Q: What does ωB97M-V//ωB97X-D3(BJ) give for the gas-phase reaction Al(CH3CH(CH3)O)(CH3)2 + SiH3OH → Al(OSiH3)(CH3)2 + CH3CH(CH3)OH (second reactant: a molecular model of a lone silanol, in its smallest model; surface modeled: silica) (remark: not checked against measurements)?
A: The reaction Gibbs energy ΔrG at 300 °C and 1 bar is -28.7 kJ mol⁻¹ and the reaction Gibbs energy ΔrG at 400 °C and 1 bar is -29.3 kJ mol⁻¹.

Q: What does ωB97M-V//r²SCAN+rVV10 give for the reaction Pb(PMe3)* + 2 F* → Pb vacancy + PbF2(PMe3)(g) at a top Pb atom (originally bonded to 7 F) on β-phase PbF2(111) (in-plane supercell area: 1.35 nm2) (remark: not checked against measurements; the vacancy's form may be peculiar to r2SCAN+rVV10)?
A: The desorption energy of the etching product is 2.60 eV.

Task: estimate the r²SCAN+rVV10//rev-vdW-DF2 result for Mo–N(CH3)2 bond scission in Mo(N(CH3)2)2* giving Mo(N(CH3)2)* + N(CH3)2* on Si-terminated Mo5Si3(110) (remark: this method puts whole depositions too far uphill).
Answer: reaction energy relative to isolated adsorbed species, without coadsorbate interactions -0.46 eV

Q: What does HSE06-D3(BJ) on r²SCAN+rVV10 geometries give for a two-layer PtSSe on PtS2 heterostructure in the AbC BaC stacking, with S-Pt-Se sequence from the bottom in the top layer (bottom-up stacking notation, uppercase anions, strained into a commensurate 1×1 cell) (remark: not checked against measurements)?
A: The out-of-plane potential difference (top minus bottom, in vacuum) is 656.4 mV.

Task: estimate the RPBE at r²SCAN's lattice result for the B_Ga–As_N pair in wurtzite GaN (Cs-symmetric defect, net charge +1).
Answer: mean B–N distance (defect B to 3 N neighbours) 1.577 Å

Q: What does r²SCAN+rVV10 give for the reaction SiH2Cl2 → SiH2Cl* + Cl* (dissociative adsorption) on bare TiN film surface, (100) orientation (1.16 nm² simulation cell) (remark: its electronic state is in doubt)?
A: The TS bond length of the Si–Cl bond that is cleaved is 3.91 Å and the lower bound on the imaginary mode frequency at the first-order saddle point is 60 cm⁻¹.

Q: What does rev-vdW-DF2 give for the band of the antisymmetric B-H stretch of BH2 bonded to two Ge (one mode per cell) at the reacting site after the step B2H6(g) → BH3* + BH3(g) (at two bonded surface atoms (bare Ge and bare Ge)) on Si(110) slab with H atoms on the remaining surface sites (slab model with a cell area of 1.3 nm²) (remark: not checked against measurements; the product may have lower forms)?
A: The IR intensity per cell with the field normal to the surface is 2.0 km/mol.

Q: What does r²SCAN with half a core hole give for an O atom (neighbours Zn at 1.91 Å (which has 4 O), In at 2.10 Å (5 O), In at 2.19 Å (6 O)) in low-density amorphous InGaZnO4 (4.75 g/cm³) (undefected host, quenched structure no. 6, broadening width 1 eV, energies corrected to reproduce the experimental peak in ZnO) (remark: such values missed their lab check; a learned potential made the glass)?
A: The photon energy at which the O K-edge absorption cross section first reaches 0.25 Mb is 530.98 eV, the center of gravity of the O K-edge absorption from 528 to 548 eV is 538.42 eV, the O K-edge XAS peak position (1st of 2 peaks) is 533.7 eV and the O K-edge photoabsorption peak location (no. 2 of 2) is 538.4 eV.

Q: What does TASK give for an O vacancy with added 2 H near the interface of amorphous Al2O3 on amorphous SiO2 (0.5 Å into the amorphous SiO2 from interface 1) (remark: one site in one model; a metastable level in HSE06; includes a wider rearrangement of the stack; the same calculation in HSE06 missed its lab check)?
A: The (0/-1) charge transition level above the a-Al2O3 VBM is 5.36 eV and the (-1/-2) charge transition level above the a-Al2O3 VBM is 3.69 eV.

Q: What does PBEsol ΔSCF on r²SCAN+rVV10 geometries give for an In atom (in C2H6In; bonded to 2 C, and to 2 O of the surface) of the adsorbed product of the step O-H* + InMe3 → O-InMe2* + CH4 on hydroxylated bixbyite Y2O3(111), with 3.1 bridging OH per nm² (coverage 0.52 per nm²) (remark: not checked against measurements; the product may have lower forms)?
A: The BE(In 3d5/2) − BE(In 3d5/2, In bonded to 3 C in gaseous InMe3) is -2.13 eV.

Q: What does r²SCAN on HSE06 geometries give for Zr on Si's site next to interstitial Cu in alpha-quartz SiO2 (space group P3221) (charge +2, spin 1/2, about C1 symmetry, nucleus: Zr with 4 O at 1.88 to 2.06 Å, part of the defect, 3.0 Å from the atom with the most spin)?
A: The atomic spin population (Voronoi partitioning) is -0.004 electrons.

Q: What does RPBE on r²SCAN geometries give for dissolved Bi in HfB2 (space group P6/mmm) (rich limits set by the pure elements or spontaneous vacancies, ignoring other compounds) (remark: the same calculation in r2SCAN missed its lab check; may not be converged with the cell's size; this route is in doubt)?
A: The equilibrium activation energy Q for diffusion via Hf vacancies in the Hf-rich limit, measured from its lowest-energy site is 9.56 eV and the B-rich equilibrium activation enthalpy of diffusion via V_Hf, with its most stable site as the zero of energy is 6.63 eV.

Q: What does rev-vdW-DF2 give for the reaction chd* → cyclo[CH2CHCHCHCHCH]* + H* on Ru(0001) precovered with 11.8 F per nm² (1.02 nm² cell, chd: 1,3-cyclohexadiene) (remark: the barrier may be too low, as DFT didn't follow the whole path)?
A: The C–H distance in the transition state, breaking bond is 1.54 Å, the magnitude of the TS imaginary frequency with the slab atoms held fixed is 795 cm⁻¹, the Bader charge on the adsorbate in the transition state (net) is 0.69 e and the ΔE_ZPE‡ for the forward reaction is -0.15 eV.

Q: What does optB88-vdW//rev-vdW-DF2 give for the surface reaction CHC(O)CC(O)O* + O* ⟶ CC(O)CC(O)O* + OH* on the Ir(100) slab (remark: the same calculation in rev-vdW-DF2 missed its lab check; a lower minimum lies just before the saddle)?
A: The barrier height from the separately adsorbed reactants is 0.76 eV.

Q: What does r²SCAN+rVV10 give for the reaction Si-O + HCl → Si-Cl + H-O of one molecule with one Si-O bond in a-SiOₓ (x = 1.5, Si44O66 model) (one site chosen for a low TS energy: bond length 1.66 Å, Si under attack bound to 3 O and 1 Si, departing O bound to 2 Si, ∠Si–O–Si = 121°) (remark: this method missed its lab check on reaction energies; the glass is a bond-switching model)?
A: The ΔGr (T = 25 °C, pi = 1 bar for every gas) is 0.81 eV, the ΔGr (T = 400 °C, pi = 1 bar for every gas) is 1.37 eV and the ΔGr (T = 900 °C, pi = 1 bar for every gas) is 2.07 eV.

Q: What does r²SCAN give for a Zn atom (bonded to 4 O at 1.90 to 2.20 Å) in amorphous Ga-Zn oxide (Ga:Zn = 1:5) (defect-free, quenched sample 7) (remark: such values missed their lab check; a learned potential made the glass)?
A: The QCC C_Q for Zn-67 is -33.1 MHz and the EFG asymmetry parameter η is 0.51.

Task: estimate the PBEsol on HSE06 geometries result for the N_O–B_Si pair in hafnon (HfO4Si) (charge +3, spin 1/2, about C1 symmetry, nucleus: Hf with 8 O at 2.06 to 2.59 Å, 3.37 Å from the atom with the most spin) (remark: the isotropic part lacks core polarization).
Answer: isotropic component of the ¹⁷⁷Hf hyperfine tensor 16.7 MHz and ¹⁷⁷Hf anisotropic hyperfine parameter b (A∥ = a + 2b) 2.17 MHz

Task: estimate the PBEsol result for Al(111) with Pd in a quarter of its top layer (remark: the added element's arrangement is assumed).
Answer: work function Φ 4.11 eV

Task: estimate the rev-vdW-DF2 result for the reaction SiHCl3* → SiCl3* + H* on Si-terminated Mo3Si(110) precovered with 3.7 N(CH3)2 per nm² (periodic surface cell of 1.35 square nanometres) (remark: this method missed its lab check on clean surfaces' barriers; the layer rearranges into a higher form than its reference, and a lower one may exist; the search may have missed a lower arrangement of the layer; any barrier to entering the layer is left out).
Answer: apparent activation energy relative to the gas-phase reactant 0.26 eV

Task: estimate the r²SCAN result for cleavage along a (10-10) plane doped with Cu at Ta sites in hexagonal NTa (space group #187) (WC-type, 1/4 Cu per primitive surface cell (2.95 per nm²), neutral, cleavage plane between layers spaced 1.70 Å, one side N-terminated, the other Ta-terminated) (remark: r2SCAN probably overstates the clean faces' magnetism).
Answer: energy per unit area to pull the two halves far apart without relaxation 4.986 J/m2

Task: estimate the rev-vdW-DF2 result for the reaction Ru(acac)3* → Ru(CH3C(O)CC(CH3)O)(acac)2* + H* on Al-terminated RuAl(100) precovered with 2.5 CH3 per nm² (1.61 nm² cell, acac: acetylacetonate) (remark: this method missed its lab check on clean surfaces' barriers).
Answer: activation energy (Ea) relative to the adsorbed reactant state 2.14 eV and coverage-induced shift of the transition-state energy from its clean-surface value, both relative to the gas phase -0.03 eV

Q: What does r²SCAN+rVV10 give for a surface Zr atom (bonded to 6 O, and to O of the adsorbate; 1.6 Å below the adsorbate-free surface's top heavy atom) beside intact adsorbed MeCHO on hydroxylated m-ZrO2(-111) at a bridging OH coverage of 4.5 nm⁻² (surface coverage 0.75 nm⁻²) (remark: a bond of the surface opens)?
A: The minimum Zr–O bond length is 2.09 Å, the longest Zr–O bond length is 2.36 Å and the surface–adsorbate Zr–O bond length is 2.06 Å.

Q: What does PBEsol on HSE06 geometries give for an O vacancy (charge 0; 3.0 Å into the amorphous SiO2 from the interface; nearest its centre are Si at 1.4 Å, Si at 1.4 Å and O at 2.3 Å) in a stack of orthorhombic-phase (100) Hf0.5Zr0.5O2 on top of a-SiO2 (remark: atoms' shifts narrowly missed their lab check; one small model of the interface; the alloy is an ordered stand-in)?
A: The initial-state ΔBE(Si 2p) due to the defect (avg. of 2 atoms, 1.4 Å from defect center) is -0.19 eV, the initial-state O 1s binding energy shift due to the defect, for a single atom 2.3 Å from the defect centre is 0.11 eV, the initial-state O 1s binding energy shift due to the defect, for a single atom 2.4 Å from the defect centre is -0.08 eV, the initial-state O 1s binding energy shift due to the defect, for a single atom 2.5 Å from the defect centre is -0.07 eV, the defect-induced O 1s core-level binding energy shift (initial-state approximation, single atom at 2.6 Å from the defect centre, lower-valued of 2 groups there) is -0.06 eV and the initial-state ΔBE(O 1s) due to the defect (single atom, higher ΔBE of 2 site types 2.6 Å from defect center) is 0.01 eV.

Q: What does r²SCAN give for interstitial C near the interface of HfO2/SiO2 on Si(001) (model 2) (0.1 Å into the amorphous SiO2 from interface 3, the second interface of SiO2 with HfO2, bonded to 2 O + 1 Si at charge +2, bonded to 1 Hf + 1 O + 1 Si at charge -1, Fermi level at the VBM of Si, against graphite) (remark: one site in one model; includes a wider rearrangement of the stack; not converged with the cell's size; not checked against measurements)?
A: The E^f (q = +2) is 3.43 eV and the E^f (q = +1) is 3.80 eV.